1. CdGeAs₂ (space group Pmc2₁, no. 26): DFT (r2SCAN) net magnetic moment μ 0.0 μ_B/atom
2. W₄Ga₂C₃ (space group P6₃/mmc, no. 194): DFT (r2SCAN) net magnetic moment μ 0.0 μ_B/atom
3. Ca₅Si₂O₈(O₂) (space group P2₁/c, no. 14): hybrid DFT (HSE06) net magnetic moment μ 0.0 μ_B/atom
4. GaTaO₄ (space group I4₁md, no. 109): DFT (r2SCAN) net magnetic moment μ 0.0 μ_B/atom